Computed values

Crystal & Case & Functional & Remark & Result \\
\hline
a-SiO2 (4.1 OH/nm²) & reaction O-H* + SiH(NMe2)3 → O-Si(NMe2)3* + H2 (first ligand exchange), simulation box cross-sectional area: 1.45 nm2 & HSE06-D3(BJ)//r²SCAN+rVV10 & one patch of a glass that a learned potential made & calculated gap of the thin slab with its surface states (before the step) 7.32 eV; highest occupied level of the slab (before the step, relative to vacuum) -9.09 eV; lowest unoccupied level of the slab (before the step, relative to vacuum) -1.78 eV; calculated gap of the thin slab with its surface states (at the transition state) 5.21 eV; calculated gap of the thin slab with its surface states (after the step, with any gaseous product gone) 4.80 eV; highest occupied level of the slab (after the step, with any gaseous product gone, relative to vacuum) -5.96 eV \\
β-Si3N4(0001) surface with 6.0 NH2 groups and 6.0 NH groups per nm² & etch step (*N)2(*NH)SiF + HF(g) → (*N)2SiF2···*NH2 (HF adding across the Si-N back bond (to *NH); biaxially strained by +2%), simulation box with 1.56 nm² in-plane area & HSE06-D3(BJ)//r²SCAN+rVV10 & - & calculated gap of the thin slab with its surface states (before the step) 4.37 eV; highest occupied level of the slab (before the step, relative to vacuum) -5.10 eV; lowest unoccupied level of the slab (before the step, relative to vacuum) -0.74 eV; calculated gap of the thin slab with its surface states (at the transition state) 4.66 eV; calculated gap of the thin slab with its surface states (with the products adsorbed) 4.48 eV \\
clean (0001) face of AlN in the (2×2) aluminum-adatom phase & reaction H2(g) → H* + H* (dissociative adsorption; H goes to the Al rest atom and H to the Al adatom) at an adatom and the nearest rest atom (bare Al and bare Al), simulation box cross-sectional area: 1.00 nm2 & HSE06-D3(BJ)//r²SCAN+rVV10 & its k-points omit Γ, so the gap may be too wide & calculated gap of the thin slab with its surface states (before the step) 1.88 eV; highest occupied level of the slab (before the step, relative to vacuum) -4.66 eV; lowest unoccupied level of the slab (before the step, relative to vacuum) -2.78 eV; calculated gap of the thin slab with its surface states (at the transition state) 1.78 eV; calculated gap of the thin slab with its surface states (with the products adsorbed) 1.62 eV \\
clean Si(001)-2×1, with its top layer of Ge & reaction GaCH3(g) → GaCH3* (adsorption of a growth species), simulation box cross-sectional area: 2.36 nm2 & HSE06-D3(BJ)//r²SCAN+rVV10 & its k-points omit Γ, so the gap may be too wide & calculated gap of the thin slab with its surface states (before adsorption) 1.27 eV; highest occupied level of the slab (before adsorption, relative to vacuum) -5.48 eV; lowest unoccupied level of the slab (before adsorption, relative to vacuum) -4.21 eV; calculated gap of the thin slab with its surface states (with the molecule adsorbed) 1.17 eV; highest occupied level of the slab (with the molecule adsorbed, relative to vacuum) -5.22 eV; lowest unoccupied level of the slab (with the molecule adsorbed, relative to vacuum) -4.05 eV \\